Formula  Case  Functional  Remark  Result
amorphous multicomponent oxide with In, Ga and Zn cations in a mole ratio of 3:2:1  O atom (neighbours Ga at 1.88 Å (which has 4 O), Ga at 1.95 Å (3 O), Zn at 2.01 Å (5 O), In at 2.32 Å (5 O); 2.52 Å from the defect) at an O vacancy (charge 0; the missing O was bonded to 2 In, 1 Ga and 1 Zn; nearest metals Zn at 1.5 Å, Ga at 1.7 Å, In at 2.2 Å, In at 2.7 Å and In at 3.2 Å)  HSE06 on r²SCAN geometries  such values missed their lab check; a learned potential made the glass  quadrupole coupling C_Q of ¹⁷O -3.77 MHz; field-gradient asymmetry η 0.79
amorphous indium-gallium oxide (2:1 In:Ga)  O atom (bonded to 3 In; 2.56 Å from the defect) at an O vacancy with one H 4.3 Å away (charge -1; as H on metal; the missing O was bonded to 2 In and 1 Ga; the metals nearest to the vacant site are In at 1.8 Å, In at 2.0 Å, In at 2.2 Å, In at 2.3 Å and In at 3.8 Å)  LAK on r²SCAN geometries  such values missed their lab check; a learned potential made the glass; it may ionize in a larger cell; metals trap two of the electrons, and in HSE06 such forms are almost never as stable as charge +1  quadrupole coupling C_Q of ¹⁷O -2.77 MHz
amorphous indium-gallium oxide (1:5 In:Ga)  O atom (bonded to 3 Ga at 1.86 to 2.09 Å), defect-free, quenched sample 3  r2SCAN  such values missed their lab check; a learned potential made the glass  quadrupole coupling C_Q of ¹⁷O 3.67 MHz; field-gradient asymmetry η 0.50
amorphous In-Ga oxide (In:Ga = 1:2)  O atom (bonded to 2 In and 1 Ga; 3.19 Å from the defect) at an O vacancy (charge 0; the missing O was bonded to 3 In and 1 Ga; nearest metals In at 1.7 Å, Ga at 2.1 Å, In at 2.3 Å, In at 2.4 Å and Ga at 3.0 Å)  LAK on r²SCAN geometries  such values missed their lab check; a learned potential made the glass  quadrupole coupling C_Q of ¹⁷O 4.08 MHz